Computed values

Calculations on the (10-10) face of Sn2In3PtY3 [P-62m, no. 189] (19.5 Å film) with r2SCAN+D3(BJ)-ATM yield a density of states within about 0.2 eV of the Fermi level of 0.383 states/eV per atom.
With r2SCAN meta-GGA, we obtain for a neutral Cr self-interstitial in CrMnCsF6 [P312, no. 149] (27-atom cell) a theoretical widest gap near the Fermi level of 1.051 eV and a theoretical gap between filled and empty levels of 1.051 eV.
Calculations on Sc4Te3SeCl4 [Fmm2, no. 42] with DFT-LDA (remark: doubtful: it includes the strain energy of another functional's geometry) yield a formation energy of -1.88 eV per atom.
With DFT (PBEsol), we obtain for the (001) face of Pt4Co3Fe2 [C2/m, no. 12] (7.5 Å film) a mean distance to the nearest neighbour of 2.475 Å, a distance between the film's outermost nuclei of 6.253 Å and a shortest distance between two atoms of 2.450 Å.
Calculations on MnP-type rhodium monoarsenide with WC yield a density of states within about 0.2 eV of the Fermi level of 0.493 states/eV per atom.
With DFT-LDA, we obtain for the (001) face of K2IrBr6 (potassium hexabromoiridate(IV)) [C2/m, no. 12] (17.8 Å film) a magnetic moment of 0.04 μB per atom.
Calculations on a (100) film of TiIrAl2 (about 8 Å thick, with Pt for the outermost Al) with HSE06 hybrid DFT yield a work function of 4.59 eV.
Calculations on CoNi5 [P-6m2] with DFT (PBEsol) yield a bulk modulus of 233 GPa.
Calculations on Ga replacing Pb (next to 3 S and 3 Te) in Pb7S2Te5 [P-1, no. 2] (1 in 14) with HSE06 hybrid DFT (remark: doubtful: the cells may differ in a second way, such as a distortion that only some of them made, so their differences needn't come from the stated change) yield a theoretical widest gap near the Fermi level of 0.875 eV and a theoretical gap between filled and empty levels of 0.000 eV.
Calculations on the neutral Cl vacancy in MnCl2Br2 [P-1, no. 2] (30-atom cell, from the pure elements) with GAM (remark: doubtful: it includes the strain energy of another functional's geometry) yield a formation energy of 0.12 eV.
With DFT (PBEsol), we obtain for Pb replacing Sc (site 2 of 3) in Al2InSc3N6 [Pm, no. 6] (1 in 12) (remark: doubtful) a net spin moment of the cell of 0.445 μB and a largest spin moment on one atom of 0.077 μB.
Calculations on Mo replacing Bi in BiPd2Te3 [P-3m1, no. 164] (1 in 6) with DFT (PBEsol) yield a substitution energy of 3.09 eV.
With vdW-DF-cx, we obtain for a neutral Pd-on-Sn antisite in Pd6Sn2Te [P-62m] (27-atom cell, from the pure elements) (remark: doubtful: it includes the strain energy of another functional's geometry) a formation energy of 1.46 eV.
Calculations on Ag substituting for Cd (site 4 of 6) in Cd6STe5 [P3m1] (1 in 18) with DD-r2SCANH (remark: doubtful) yield a theoretical widest gap near the Fermi level of 0.963 eV, a net spin moment of the cell of 0.000 μB and a largest spin moment on one atom of 0.000 μB.
With r2SCAN-L, we obtain for VMoPd [P4/nmm] a density of states within about 0.4 eV of the Fermi level of 1.000 states/eV per atom.
With r2SCAN meta-GGA, we obtain for the (11-20) surface of Cd4ZnSeTe4 [R3m] (4.5 Å film) an electron affinity of 3.32 eV.
With AM05, we obtain for a neutral As vacancy in GaAl3N3As [P3m1] (32-atom cell, from the pure elements) (remark: doubtful: it includes the strain energy of another functional's geometry) a formation energy of -0.77 eV.
With r2SCAN+SOC, we obtain for the (010) surface of Zr3S [Cmcm] (5.0 Å film) a density of states within about 0.2 eV of the Fermi level of 1.212 states/eV per atom.
With HSE06 hybrid DFT, we obtain for the (001) face of AlTaB [Cmcm, no. 63] (6.2 Å film) a work function of 4.23 eV.
Calculations on LaBrI2 [Cmcm, no. 63] with r2SCAN+D3(BJ) yield a formation energy of -2.21 eV per atom.
Calculations on InAuPt2La3Mg2 [Amm2, no. 38] with HSE06 hybrid DFT yield a density of states within about 0.4 eV of the Fermi level of 0.576 states/eV per atom.
Calculations on a neutral H vacancy in Cs4HClBr2 [P2/m] (32-atom cell) with HSE06 hybrid DFT yield a theoretical widest gap near the Fermi level of 2.664 eV, a theoretical gap between filled and empty levels of 0.653 eV, a net spin moment of the cell of 1 μB and a largest spin moment on one atom of 0.024 μB.
With DFT-LDA, we obtain for the (110) face of SnRuVTi [F-43m, no. 216] (4.4 Å film) (remark: doubtful: it includes the strain energy of another functional's geometry) a surface energy of 1.98 J/m².
Calculations on Cl replacing S (site 2 of 4) in Zn4Hg3S7 [I-4m2, no. 119] (1 in 14) with PET-OMat-S+D3(BJ) (machine-learned potential) yield a substitution energy of 0.08 eV.
Calculations on neutral antisite In on the W sublattice in In3WTi4 [P4/mmm, no. 123] (32-atom cell, from the pure elements) with r2SCAN meta-GGA yield a formation energy of 0.20 eV.
Calculations on the (110) surface of alpha-ZrSi [Pnma] (5.0 Å film) with SG4 yield a work function of 4.06 eV.
With PBEsol+D3, we obtain for the (11-20) face of Al2In3PSb4 [R3m, no. 160] (8.8 Å film) (remark: doubtful: it includes the strain energy of another functional's geometry) a surface energy of 0.65 J/m².
With HSE12s, we obtain for the (100) face of HgBeS2 [Pna2_1, no. 33] (6.4 Å film) an electron affinity of 3.73 eV.
With N12, we obtain for the (110) face of Zn2IrY8 [C2/m, no. 12] (4.8 Å film) a theoretical band gap of 0.00 eV.
With DFT (PBEsol), we obtain for a (001) film of CoNi (about 8 Å thick ({10-11} on the underlying hexagonal axes), with Fe for the outermost Co) a mean distance to the nearest neighbour of 2.419 Å, a height between the outermost atoms of 5.893 Å and a distance from a replaced site to the nearest atom of the rest of the film of 2.426 Å.
Calculations on the (11-20) face of Ga2Ni2ScLa [P-3m1, no. 164] (8.5 Å film) with GAM yield a work function of 3.47 eV.
With N12, we obtain for Ni6Zr3Hf [Cm, no. 8] a volume of 14.9 Å³ per atom.